Simulation summary

crystal	space group	system	theory	remark	result
Sc₆NiTe₂	P6̄2m	-	r2SCAN+rVV10	-	formation enthalpy -0.76 eV/atom
BaBS₃	P2₁/c	-	r2SCAN+rVV10	-	theoretical band gap 2.80 eV
La₅Se₄Br	R3̄m	-	r2SCAN+rVV10	-	mass per unit volume 6.42 g/cm³; formation energy with respect to competing phases 23 meV per atom; cohesive energy 5.44 eV/atom; D(EF) 0.59 per eV per atom
SrCaAl₄	F4̄3m	-	r2SCAN meta-GGA	-	formation enthalpy -0.31 eV/atom
Li2ZrWO6	R3	(02-21) surface	r2SCAN meta-GGA	-	surface energy 1.33 J/m²
CdTiO₃	Pnma	gap: HSE06, wavelength: 589, thickness: 500	an independent-particle absorption spectrum (r2SCAN, shifted to HSE06's gap)	-	theoretical energy of the absorption threshold above the fundamental gap 0.23 eV; refractive index at 589 nm 2.46; double refraction for 589 nm light 0.021
Mg₂Ge₃O₈	C2/m	-	evGW0	-	theoretical band gap 6.60 eV
K₂Cu₉CdV₆O₂₆	Pm	-	Boltzmann equation in r2SCAN+U	without scattering by spins	r2SCAN+U anisotropy ratio (max/min) of the lattice thermal conductivity at 300 K 2.31; lattice thermal conductivity along the least conductive direction at 300 K (r2SCAN+U) 0.60 W/(m·K); orientation-averaged phonon thermal conductivity at T = 300 K from r²SCAN+U Boltzmann transport calculations 1.03 W/(m·K)